VW₂ReO₁₂ [P1̄] by r²SCAN => mean surface energy of the equilibrium shape 0.44 J/m², share of the equilibrium shape on its main form of face 31 %, flatness of the equilibrium shape 1.25, elongation of the equilibrium shape 1.38, sphericity of the equilibrium shape 0.84, formation energy of a 5 nm particle -2.095 eV per atom
MgGe2O5 [Cmcm], ion: Cu, by: interstitial, directions: 1 by a learned potential (on structures that it relaxed and DFT didn't) => migration barrier for interstitial Cu along the easiest path, by a learned potential 1.80 eV
CdSiN₂ [Pna2₁] by r2SCAN+rVV10 => shear modulus 96 GPa, Young's modulus 248 GPa
Ti₂Co₂AlSi [P2₁/m], (201) face by r²SCAN => surface energy 2.19 J/m²
TaWCN [Cm] by r²SCAN => density 15.25 g/cm³, energy above competing phases 88 meV/atom, cohesive energy 7.76 eV/atom, states at Fermi level 0.08 per eV per atom
ZrVB₄ [Pbam], (041) face by r²SCAN => work function 4.32 eV
rhombohedral vanadium(III) oxide, (011̄2) face by r2SCAN+rVV10 => work function 3.91 eV; vs expt.: V2O3 (R-3c): work function 4.9 eV (photoemission spectroscopy)
Mn₃Pd₆Bi [C2/m] by r²SCAN => magnetic moment 0.00 μB per atom